DFT results

1. tetragonal ErOCl: PBEsol cell volume per atom 16.0 Å3/atom
2. Fe2 Sc1 Ti1 (P4/mmm): r2SCAN (remark: doubtful) net magnetic moment μ 0.57 μB/atom
3. AgCu2In5 (Cm), -1.6% biaxial strain in the (001) plane: HSE06 (remark: doubtful: the k-mesh, or the interpolation on it, may be too coarse) density of states within about 0.2 eV of the Fermi energy 0.286 states/eV per atom
4. Bi2 Ge3 O9 (P6<sub>3</sub>/m), -1.2% biaxial strain in the (11-20) plane: HSE06+D3(BJ) theoretical bandgap energy 4.45 eV
5. Al1 B2 Ru2 (Cmmm), on the lattice of Fe2AlB2: PBEsol density of states within about 0.2 eV of the Fermi energy 0.508 states/eV per atom
6. C7H11NO5 (P-1), -2% uniaxial strain along [010]: r2SCAN+D3(BJ) longest C bond length in the first coordination shell 1.400 Å, mean transverse normal strain 0.744 %
7. Cu2 O3 Pb1 (Cmmm): HSE06 theoretical bandgap energy 0.00 eV
8. As6 Ba3 Hf1 Zr2 (C2/m): LDA (remark: doubtful: it includes the strain energy of another functional's geometry) formation energy from the elements -1.10 eV atom⁻¹
9. Cr2 Mo2 Nb1 Ta1 (Imm2): WC (remark: doubtful: it includes the strain energy of another functional's geometry) formation energy from the elements 0.05 eV atom⁻¹
10. Al1 Cd1 Cu1 Te3 (Cm): PBEsol conduction-band effective mass 0.08 m_0
11. Al4 As3 Cd1 Sb1 Se1 (Pm): mBEEF m<sub>h</sub>* (harmonic average over directions) 0.327 m_0
12. Cu2SnTe3 (Imm2), +1.5% biaxial strain in the (010) plane: HISS ΔE vs. the undeformed cell 4.056 meV atom⁻¹, avg. in-plane stress (+ = tension) 1.474 GPa